DFT results

formula	system	functional	remark	result
non-crystalline In-Zn oxide of metal composition In:Zn = 1:1	O atom (bonded to 3 In and 1 Zn at 2.11 to 2.26 Å), defect-free, melt-quenched sample 7	r2SCAN meta-GGA	such values missed their lab check; a learned potential made the glass	nuclear quadrupole coupling constant C_Q of ¹⁷O 2.71 MHz; asymmetry parameter η of the electric field gradient tensor 0.76
non-crystalline Ga-Zn oxide of metal composition Ga:Zn = 1:5	O atom (bonded to 1 Ga and 2 Zn at 1.80 to 1.98 Å), defect-free, melt-quenched sample 6	HSE06 on r2SCAN geometries	such values missed their lab check; a learned potential made the glass	nuclear quadrupole coupling constant C_Q of ¹⁷O 4.53 MHz
non-crystalline Ga-Zn oxide of metal composition Ga:Zn = 1:1	O atom (bonded to 2 Ga and 1 Zn; 2.82 Å from the defect) at an O vacancy holding one H (charge -1; as H on metal; the missing O was bonded to 2 Ga and 1 Zn; nearest metals Ga at 1.2 Å, Ga at 1.7 Å, Zn at 2.7 Å, Ga at 3.5 Å and Zn at 3.6 Å)	r2SCAN meta-GGA	such values missed their lab check; a learned potential made the glass; metals trap two of the electrons	nuclear quadrupole coupling constant C_Q of ¹⁷O 5.31 MHz; asymmetry parameter η of the electric field gradient tensor 0.46
non-crystalline In-Ga oxide of metal composition In:Ga = 2:1	O atom (bonded to 2 In and 1 Ga at 1.85 to 2.11 Å), defect-free, melt-quenched sample 4	r2SCAN meta-GGA	such values missed their lab check; a learned potential made the glass	nuclear quadrupole coupling constant C_Q of ¹⁷O 4.28 MHz; asymmetry parameter η of the electric field gradient tensor 0.40
amorphous Ga-Zn oxide (Ga:Zn = 2:1)	O atom (bonded to 2 Ga and 2 Zn; 3.15 Å from the defect) at an O vacancy (charge +2; the missing O was bonded to 2 Ga and 1 Zn; nearest metals Zn at 2.2 Å, Ga at 2.9 Å, Ga at 3.4 Å, Ga at 3.4 Å and Zn at 3.4 Å)	r2SCAN meta-GGA	such values missed their lab check; a learned potential made the glass; includes a lasting rearrangement of the glass	nuclear quadrupole coupling constant C_Q of ¹⁷O 2.76 MHz; asymmetry parameter η of the electric field gradient tensor 0.80
amorphous indium gallium zinc oxide with an atomic ratio of In:Ga:Zn = 3:2:1	O atom (bonded to 2 In and 2 Ga; 3.41 Å from the defect) at interstitial H (charge -1; as H on metal; nearest metals Zn at 1.7 Å, Zn at 1.8 Å, Ga at 3.1 Å, Zn at 3.1 Å and Ga at 3.2 Å)	LAK on r2SCAN geometries	such values missed their lab check; a learned potential made the glass; usually not the lowest form at this charge	nuclear quadrupole coupling constant C_Q of ¹⁷O 3.32 MHz
amorphous form of In2O3	O atom (bonded to 3 In at 2.08 to 2.17 Å), defect-free, melt-quenched sample 6	r2SCAN meta-GGA	such values missed their lab check; a learned potential made the glass	nuclear quadrupole coupling constant C_Q of ¹⁷O 3.85 MHz; asymmetry parameter η of the electric field gradient tensor 0.05
amorphous indium gallium zinc oxide with an atomic ratio of In:Ga:Zn = 1:2:1	O atom (bonded to 3 In and 1 Zn; 3.30 Å from the defect) at an O vacancy with one H 2.3 Å away (charge -1; as H on metal; the missing O was bonded to 1 In, 2 Ga and 1 Zn; the metals nearest to the vacant site are Ga at 1.6 Å, In at 1.7 Å, Ga at 2.5 Å, Zn at 2.6 Å and In at 3.7 Å)	LAK on r2SCAN geometries	such values missed their lab check; a learned potential made the glass; metals trap two of the electrons, and in HSE06 such forms are almost never as stable as charge +1	nuclear quadrupole coupling constant C_Q of ¹⁷O -3.10 MHz
amorphous indium gallium zinc oxide with an atomic ratio of In:Ga:Zn = 4:2:3	O atom (neighbours Ga at 2.04 Å (which has 5 O), Zn at 2.06 Å (4 O), In at 2.11 Å (4 O), In at 2.26 Å (6 O); 2.77 Å from the defect) at an O vacancy (charge +2; the missing O was bonded to 1 In, 1 Ga and 1 Zn; nearest metals In at 2.3 Å, Zn at 2.7 Å, Zn at 2.7 Å, Ga at 3.2 Å and Ga at 3.4 Å)	HSE06 on r2SCAN geometries	such values missed their lab check; a learned potential made the glass; includes a lasting rearrangement of the glass	nuclear quadrupole coupling constant C_Q of ¹⁷O -3.63 MHz; asymmetry parameter η of the electric field gradient tensor 0.12
amorphous indium gallium zinc oxide with an atomic ratio of In:Ga:Zn = 1:4:1	O atom (bonded to 1 In, 2 Ga and 1 Zn; 2.37 Å from the defect) at an O vacancy (charge +2; the missing O was bonded to 1 In, 2 Ga and 1 Zn; nearest metals Ga at 1.9 Å, Zn at 2.2 Å, In at 2.3 Å, Ga at 2.4 Å and Ga at 3.5 Å)	r2SCAN meta-GGA	such values missed their lab check; a learned potential made the glass; includes a lasting rearrangement of the glass	nuclear quadrupole coupling constant C_Q of ¹⁷O 3.11 MHz; asymmetry parameter η of the electric field gradient tensor 0.67
amorphous Ga-Zn oxide (Ga:Zn = 5:1)	O atom (bonded to 3 Ga at 1.83 to 1.97 Å), defect-free, quenched sample 7	HSE06 on r2SCAN geometries	such values missed their lab check; a learned potential made the glass	nuclear quadrupole coupling constant C_Q of ¹⁷O 5.52 MHz
amorphous indium gallium zinc oxide with an atomic ratio of In:Ga:Zn = 1:1:2	O atom (bonded to 1 In and 3 Zn; 2.72 Å from the defect) at an O vacancy holding one H (charge -1; as H on metal; the missing O was bonded to 1 In and 3 Zn; nearest metals Zn at 1.7 Å, In at 1.8 Å, Zn at 2.2 Å, Zn at 2.5 Å and Zn at 3.5 Å)	HSE06 on r2SCAN geometries	such values missed their lab check; a learned potential made the glass; it may ionize in a larger cell; metals trap two of the electrons, and in HSE06 such forms are almost never as stable as charge +1	nuclear quadrupole coupling constant C_Q of ¹⁷O -1.76 MHz
non-crystalline In-Zn oxide of metal composition In:Zn = 2:1	O atom (bonded to 2 In and 2 Zn at 2.04 to 2.24 Å), defect-free, melt-quenched sample 7	r2SCAN meta-GGA	such values missed their lab check; a learned potential made the glass	nuclear quadrupole coupling constant C_Q of ¹⁷O 1.82 MHz; asymmetry parameter η of the electric field gradient tensor 0.77
amorphous indium gallium zinc oxide with an atomic ratio of In:Ga:Zn = 2:1:1	O atom (bonded to 1 In, 1 Ga and 2 Zn; 2.95 Å from the defect) at an O vacancy with one H 3.1 Å away (charge -1; as H on metal; the missing O was bonded to 1 Ga and 2 Zn; the metals nearest to the vacant site are Zn at 1.6 Å, Ga at 1.6 Å, Zn at 2.2 Å, Zn at 2.6 Å and In at 3.3 Å)	r2SCAN meta-GGA	such values missed their lab check; a learned potential made the glass; the structure isn't a minimum in HSE06; it may ionize in a larger cell; metals trap two of the electrons, and in HSE06 such forms are almost never as stable as charge +1	nuclear quadrupole coupling constant C_Q of ¹⁷O 2.64 MHz; asymmetry parameter η of the electric field gradient tensor 0.62
amorphous indium gallium zinc oxide with an atomic ratio of In:Ga:Zn = 2:1:3	O atom (bonded to 1 In and 2 Zn at 1.89 to 2.14 Å), defect-free, melt-quenched sample 4	HSE06 on r2SCAN geometries	such values missed their lab check; a learned potential made the glass	nuclear quadrupole coupling constant C_Q of ¹⁷O 3.58 MHz
non-crystalline In-Zn oxide of metal composition In:Zn = 1:2	O atom (bonded to 1 In and 3 Zn; 2.90 Å from the defect) at an O vacancy holding one H (charge -1; as H on metal; the missing O was bonded to 3 In and 2 Zn; nearest metals In at 1.8 Å, Zn at 2.1 Å, In at 2.3 Å, In at 2.8 Å and Zn at 2.9 Å)	HSE06 on r2SCAN geometries	such values missed their lab check; a learned potential made the glass; it may ionize in a larger cell; metals trap two of the electrons, and in HSE06 such forms are almost never as stable as charge +1	nuclear quadrupole coupling constant C_Q of ¹⁷O -3.29 MHz
amorphous indium gallium zinc oxide with an atomic ratio of In:Ga:Zn = 3:1:1	O atom (of a hydroxyl; neighbours In at 2.18 Å (which has 6 O), In at 2.21 Å (6 O), In at 2.44 Å (6 O); H at 0.994 Å; 0.99 Å from the defect) at interstitial H (charge +1; as a hydroxyl; nearest metals Zn at 2.2 Å, In at 2.4 Å, In at 2.6 Å, Ga at 2.6 Å and In at 2.9 Å)	HSE06 on r2SCAN geometries	such values missed their lab check; a learned potential made the glass	nuclear quadrupole coupling constant C_Q of ¹⁷O 5.46 MHz; asymmetry parameter η of the electric field gradient tensor 0.65
amorphous In-Ga-Zn oxide (In:Ga:Zn = 1:1:4)	O atom (bonded to 2 In and 2 Zn at 1.97 to 2.25 Å), defect-free, quenched sample 6	HSE06 on r2SCAN geometries	such values missed their lab check; a learned potential made the glass	nuclear quadrupole coupling constant C_Q of ¹⁷O -2.55 MHz
amorphous indium gallium zinc oxide with an atomic ratio of In:Ga:Zn = 5:1:6	O atom (bonded to 4 In; to 3 In without the defect; 3.04 Å from the defect) at an O vacancy (charge 0; the missing O was bonded to 3 In; nearest metals In at 1.5 Å, In at 2.2 Å, In at 2.6 Å, In at 3.5 Å and Zn at 3.5 Å)	HSE06 on r2SCAN geometries	such values missed their lab check; a learned potential made the glass; includes a lasting rearrangement of the glass	nuclear quadrupole coupling constant C_Q of ¹⁷O -3.15 MHz
non-crystalline In-Ga oxide of metal composition In:Ga = 1:5	O atom (bonded to 3 Ga; 3.93 Å from the defect) at interstitial H (charge -1; as a hydroxyl; nearest metals Ga at 2.6 Å, In at 2.7 Å, Ga at 2.8 Å, Ga at 2.9 Å and Ga at 3.2 Å)	LAK on r2SCAN geometries	such values missed their lab check; a learned potential made the glass; metals trap two of the electrons, and in HSE06 such forms are almost never as stable as charge +1; includes a lasting rearrangement of the glass	nuclear quadrupole coupling constant C_Q of ¹⁷O 5.32 MHz
amorphous indium gallium zinc oxide with an atomic ratio of In:Ga:Zn = 2:1:2	O atom (bonded to 2 In and 1 Ga at 1.86 to 2.10 Å), defect-free, melt-quenched sample 7	HSE06 on r2SCAN geometries	such values missed their lab check; a learned potential made the glass	nuclear quadrupole coupling constant C_Q of ¹⁷O 6.31 MHz
non-crystalline Ga-Zn oxide of metal composition Ga:Zn = 1:2	O atom (bonded to 1 Ga and 3 Zn; to 1 Ga and 2 Zn without the defect; 3.88 Å from the defect) at interstitial H (charge -1; as H on metal; nearest metals Ga at 1.6 Å, Zn at 1.7 Å, Zn at 2.8 Å, Ga at 3.1 Å and Zn at 3.4 Å)	LAK on r2SCAN geometries	such values missed their lab check; a learned potential made the glass; usually not the lowest form at this charge; includes a lasting rearrangement of the glass	nuclear quadrupole coupling constant C_Q of ¹⁷O -3.59 MHz
amorphous In-Ga-Zn oxide (In:Ga:Zn = 1:3:2)	O atom (bonded to 3 Ga; 2.87 Å from the defect) at interstitial H (charge +1; as a hydroxyl; nearest metals Ga at 2.4 Å, In at 2.6 Å, Ga at 2.7 Å, Zn at 2.9 Å and Ga at 3.2 Å)	LAK on r2SCAN geometries	such values missed their lab check; a learned potential made the glass	nuclear quadrupole coupling constant C_Q of ¹⁷O 5.13 MHz
amorphous In-Ga-Zn oxide (In:Ga:Zn = 5:1:3)	O atom (bonded to 1 In, 1 Ga and 2 Zn; 2.65 Å from the defect) at an O vacancy (charge 0; the missing O was bonded to 2 In and 2 Zn; nearest metals Zn at 1.5 Å, In at 1.9 Å, In at 2.0 Å, Zn at 2.9 Å and Zn at 3.5 Å)	HSE06 on r2SCAN geometries	such values missed their lab check; a learned potential made the glass; the structure isn't a minimum in HSE06	nuclear quadrupole coupling constant C_Q of ¹⁷O 1.77 MHz